Simulation summary

When Y3ScAs3S (Amm2, No. 38) is calculated with DFT-PBEsol, the polycrystalline longitudinal sound velocity is 5.568 km/s, the S-wave velocity of the polycrystalline material is 3.310 km/s and the Debye temperature from elastic constants is 389.1 K.
When Mg2Sc6N (Fm-3m, No. 225) is calculated with DFT-PBEsol, the polycrystalline longitudinal sound velocity is 6.367 km/s, the S-wave velocity of the polycrystalline material is 3.743 km/s and the Debye temperature from elastic constants is 450.7 K.